Calculated properties

Calculations on substitutional Mg on the B site complexed with a N-on-B antisite (MgB–NB) in hexagonal boron nitride (at the measured lattice, charge 0, spin 1/2, about C1 symmetry, nucleus: N with 1 N at 1.31 Å, 1 B at 1.44 Å and 1 Mg at 1.94 Å, 1.31 Å from the atom with the most spin) with r²SCAN on HSE06 geometries (remark: in a test radical the isotropic part was over 25% off the all-electron value) yield a ¹⁴N isotropic hyperfine coupling constant of 10.9 MHz and a nitrogen-14 anisotropic hyperfine parameter (A∥ − a)/2 of 10.7 MHz.
With r²SCAN on HSE06 geometries, we obtain for Ca on Al's site next to Ti on Al's site in wurtzite AlN (P63mc) (charge +1, spin 1/2, about C1 symmetry, nucleus: N with 3 Al at 1.90 to 1.94 Å and 1 Ca at 2.21 Å, with the most spin) (remark: in a test radical the isotropic part was over 25% off the all-electron value) a ¹⁴N isotropic hyperfine coupling constant of 42.3 MHz and a nitrogen-14 anisotropic hyperfine parameter (A∥ − a)/2 of 33.4 MHz.
Calculations on Mn on Ga's site next to a vacancy of N in wurtzite GaN (P63mc) (charge -1, spin 2, about C1 symmetry, nucleus: N with 4 Ga at 1.94 to 1.95 Å, 4.31 Å from the atom with the most spin) with r²SCAN on HSE06 geometries (remark: may be spin-contaminated; in a test radical the isotropic part was over 25% off the all-electron value) yield a ¹⁴N isotropic hyperfine coupling constant of -3.22 MHz and a nitrogen-14 anisotropic hyperfine parameter (A∥ − a)/2 of -0.24 MHz.
Calculations on substitutional Ca on the Hf site complexed with substitutional N on the O site (CaHf–NO) in monoclinic hafnium oxide (#14) (charge +1, spin 1, on the O site with 3 Hf at a mean 2.08 Å, about C1 symmetry, nucleus: N with 1 O at 1.26 Å, 2 Hf at 2.30 to 2.93 Å and 1 Ca at 2.37 Å, part of the defect and with the most spin) with PBEsol on HSE06 geometries yield a ¹⁴N isotropic hyperfine coupling constant of 16.1 MHz, a nitrogen-14 anisotropic hyperfine parameter (A∥ − a)/2 of -17.0 MHz, a quadrupolar coupling constant CQ for nitrogen-14 of 2.31 MHz and a Voronoi atomic spin population ρ of 1.221 electrons.